With HSE, we obtain for ScHf2N (space group Cmmm) a softest optical mode frequency at q = 0 (negative if unstable) of 116.2 cm^-1.

With GGA-PBEsol, we obtain for CsNbCl6 (space group R-3) (at 6 GPa) a softest optical mode frequency at q = 0 (negative if unstable) of 79.04 cm^-1.